Calculated properties

| compound | space group | method | ⟨d⟩ from the Ba site to its 5 NNs [Å] |
|---|---|---|---|
| BaSbO3 | C2/m | HSE06 | 2.866 |